Computed values

r2SCAN+U predicts that Mn$_{2}$F$_{5}$ (C2/m, No. 12) has a bulk elastic modulus of 72 GPa. DFT (r2SCAN) predicts that ZrGaSi2 (Cmcm) has a ρ$_{calc}$ of 5.26 g/cc, an energy above the lowest-energy combination of other phases of 81 meV/atom, an atomisation energy per atom of 4.89 eV per atom and a density of states at the Fermi energy of 0.32 per eV per atom. DFT (r2SCAN) gives Li$_{3}$BiO$_{4}$ (P4$_{2}$/mnm, No. 136) an E$_{form}$ of -1.68 eV per atom. DFT (r2SCAN) predicts that Sr$_{7}$V$_{8}$O$_{24}$ (Pm$\bar{3}$m, No. 221) has a net magnetic moment μ of 0.00 μ_B/atom. DFT (r2SCAN) predicts that NiMoO$_{3}$ (Cmcm, No. 63) has an E$_{form}$ of -1.69 eV per atom. DFT (r2SCAN) predicts that BaAl$_{2}$TeO$_{6}$ (Pc, No. 7) has a net magnetic moment μ of 0.00 μ_B/atom. DFT (r2SCAN) predicts that CuSi$_{2}$ (Cmcm, No. 63) has a cell volume per atom of 16.9 Å³ per atom. DFT (r2SCAN) gives CdZnGeO$_{3}$ (P2$_{1}$/c, No. 14) an E$_{form}$ of -1.35 eV per atom. r2SCAN+rVV10 predicts that NiAs-type AlP has an elastic shear modulus of 58 GPa and a Young's modulus (Y) of 149 GPa. DFT (r2SCAN) gives HfMo3O6 (C2/m) an E$_{form}$ of -2.29 eV per atom. DFT (r2SCAN) predicts that Zr$_{2}$CuSi (P4$_{2}$/nmc, No. 137) has an E$_{form}$ of -0.61 eV per atom. r2SCAN+rVV10 gives Hf$_{4}$S$_{5}$ (Pm, No. 6) a ρ$_{calc}$ of 8.77 g/cc, an energy above the lowest-energy combination of other phases of 21 meV/atom, an atomisation energy per atom of 6.43 eV per atom and a density of states at the Fermi energy of 0.12 per eV per atom. DFT (PBEsol) predicts that Nb$_{3}$N (C222$_{1}$, No. 20) has an E$_{form}$ of -0.74 eV per atom. r2SCAN+rVV10 gives AgAuBr3 (C2/m) a cell volume per atom of 29.4 Å³ per atom. r2SCAN+rVV10 gives ZnGaPO (P3, No. 143) a cell volume per atom of 15.6 Å³ per atom. DFT (r2SCAN) gives MnFe$_{3}$PdB$_{4}$ (P4$_{2}$mc, No. 105) a cell volume per atom of 9.1 Å³ per atom. DFT (r2SCAN) gives the (01-15) surface of CdGaAsS (R3m) (remark: may be polar) a surface energy of 0.79 J/m2. r2SCAN+U gives Gd$_{3}$TiO$_{6}$ (Ia$\bar{3}$, No. 206) a calculated direct band gap of 1.59 eV. DFT (r2SCAN) gives Ti$_{3}$Mo (Pm$\bar{3}$n, No. 223) a maximum magnetic moment on an individual atom of 0.51 μ_B, a μ$_{0M}$ of 0.33 T and an unsigned degree of spin polarisation at E$_{F}$ of 32 %. r2SCAN+U gives SrCoO$_{2}$F (Imm2, No. 44) a cell volume per atom of 12.7 Å³ per atom. r2SCAN+rVV10 predicts that MoSiO$_{5}$ (P2$_{1}$, No. 4) has a cell volume per atom of 12.8 Å³ per atom. DFT (r2SCAN) predicts that Sr$_{2}$Nb$_{2}$O$_{5}$ (Ibam, No. 72) has an E$_{form}$ of -2.87 eV per atom. r2SCAN+rVV10 predicts that MnWSiS$_{6}$ (I222, No. 23) has a calculated direct band gap of 1.19 eV. DFT (r2SCAN) predicts that Mg$_{2}$CoRh$_{5}$B$_{2}$(311) surface (P4/mbm, No. 127) has a WF of 4.41 eV. DFT (r2SCAN) predicts that Cs2Pt (P-3m1) has an E$_{form}$ of -0.01 eV per atom. DFT (r2SCAN) gives Sc$_{2}$Mg$_{3}$Co$_{3}$ (P$\bar{3}$m1, No. 164) (remark: the magnetic order is undecided) a net magnetic moment μ of 0.41 μ_B/atom. r2SCAN+U gives Ni3IrO5 (Pmn21) a ρ$_{calc}$ of 8.54 g/cc, an energy above the lowest-energy combination of other phases of 53 meV/atom and a density of states at the Fermi energy of 0.18 per eV per atom. DFT (r2SCAN) predicts that α-MoB2 (P6/mmm) has an elastic shear modulus of 172 GPa and a Young's modulus (Y) of 437 GPa. As measured, MoB2 (phase not stated) has a Young's modulus of 569 GPa. DFT (r2SCAN) gives Ni9N (P4/mmm) a ρ$_{calc}$ of 8.73 g/cc, an energy above the lowest-energy combination of other phases of 66 meV/atom, an atomisation energy per atom of 4.60 eV per atom and a density of states at the Fermi energy of 1.21 per eV per atom. DFT (r2SCAN) predicts that CuHf$_{2}$O$_{5}$ (P$\bar{1}$, No. 2) has an E$_{form}$ of -3.00 eV per atom. DFT (r2SCAN) predicts that SrY2Se4 (P2/m) has an E$_{form}$ of -2.25 eV per atom. r2SCAN+DMFT at 600 K gives MgVSiO4 (Imma) (double counting: following, kelvin: 600) a share of the density of states projected onto magnetic ions at the poorer gap edge in dynamical mean-field theory (0 if there is no gap or a wide band sets it) of 90 %.